DFT results

Formula	Case	Theory	Remark	Breaking H–H bond length in the transition state [angstrom]	Modulus of the imaginary harmonic frequency of the transition structure on a rigid slab [cm⁻¹]	net atomic Bader charges summed over the adsorbate in the transition state [e]	ZPE correction to E_a,fwd [eV]
the reaction H2* → 2 H* on Rh(111) precovered with 7.9 O per nm²	1.01 nm² cell	rev-vdW-DF2	the layer rearranges into a higher form than its reference, and a lower one may exist; the search may have missed a lower arrangement of the layer; getting through the layer probably has a higher barrier	1.23	750	0.03	-0.01